Simulation summary

formula  symmetry  case  functional  remark  result
Y4In2O9  Cm  -  r²SCAN+D3(BJ)-ATM  doubtful: it includes the strain energy of another functional's geometry  enthalpy of formation -3.2 eV atom⁻¹
tetragonal Ba4Ge3O10  I4/mmm  -  LDA  -  calculated band gap 0.5 eV
tetragonal Cd3SnSe4  I-42m  -  r²SCAN  doubtful  electron band mass 0.80 m0
orthorhombic Rb3NaLiI5  Imm2  -  r²SCAN  -  enthalpy of formation -1.7 eV atom⁻¹
rhombohedral Zr2BTe  R-3m  -  GGA-PBEsol  -  volume 19 Å^3/atom
orthorhombic Ti2NbAl5  Pmmm  -  MACE-MPA-0 (machine-learned potential)  -  G_H 72.12 GPa; Hill-averaged Young's modulus 183.6 GPa; Poisson's ratio (Voigt–Reuss–Hill average) 0.273; polycrystalline longitudinal elastic wave velocity v_l 7.435 km/s; polycrystalline transverse sound velocity 4.157 km/s; Debye temperature from elastic constants 545.7 K
rhombohedral CsOsF6  R-3m  -  GGA-PBEsol  -  G_H 5.53 GPa; Hill-averaged Young's modulus 14.50 GPa; C11 24.25 GPa; C12 9.87 GPa; C13 5.58 GPa; C33 24.68 GPa
tetragonal Ba2HFI2  P-4m2  on the lattice of Ba2HFBr2  WC  -  calculated band gap 3.3 eV
tetragonal Mg2ZnO3  I4/mmm  +2.4% uniaxial strain along [110], other dimensions held  PET-MAD-S 1.6 (machine-learned potential)  -  energy relative to the unstrained structure 4.520 meV atom⁻¹; σ (uniaxial, tension positive) 6.080 GPa
tetragonal Mg4Nb2Pd3Au3  I4/mmm  -  LDA  doubtful: it includes the strain energy of another functional's geometry  enthalpy of formation -0.5 eV atom⁻¹
GeGaSbSe  P3m1  -  BEEF-vdW  without LO-TO splitting  maximum zone-center phonon frequency (no LO-TO splitting) 276 1/cm
trigonal Ag2AlGaO4  P-3m1  1 + 1 superlattice  r²SCAN  -  volume 12 Å^3/atom
cubic Sc4PSe3  Pm-3m  -2% biaxial strain in the (111) plane  GGA-PBEsol  -  volume 19 Å^3/atom
orthorhombic GeO  Imm2  at 4 GPa  rVV10  -  lowest zone-center optical phonon frequency (negative if imaginary) 119.3 1/cm
monoclinic GaSeCl  P21/m  -  BEEF-vdW  -  volume 30 Å^3/atom
trigonal ScGe2SbSe5  P3m1  -  rVV10  -  lowest zone-center optical phonon frequency (negative if imaginary) 30.42 1/cm
cubic MgSr2Zn  Fm-3m  -  r²SCAN  -  volume 33 Å^3/atom
tetragonal Pd2AlGa  P4/mmm  -  r²SCAN+rVV10  -  volume 14 Å^3/atom
trigonal WTi5C4Si2  P3m1  -  HSE06  doubtful: it includes the strain energy of another functional's geometry  enthalpy of formation -0.8 eV atom⁻¹
Cd6MgS7  R3m  -  GGA-PBEsol  doubtful  relative permittivity ε_r (electronic contribution, averaged over directions) 6.004; long-wavelength index of refraction (isotropic average) 2.450
tetragonal TaRu5Si4  P4/mmm  +1.5% biaxial strain in the (110) plane  GGA-PBEsol  -  lowest zone-center optical phonon frequency (negative if imaginary) 31.71 1/cm
tetragonal Zr3V3C5N  P4/mmm  -  r²SCAN+D3(BJ)  -  magnetic moment per atom 0.2 Bohr magnetons per atom
cubic BeO2  Pa-3  -  r²SCAN+D3(BJ)  -  enthalpy of formation -1.5 eV atom⁻¹
monoclinic Tl2SnMg2Te4  C2/m  -  HSE06  -  calculated minimum direct band gap 1.610 eV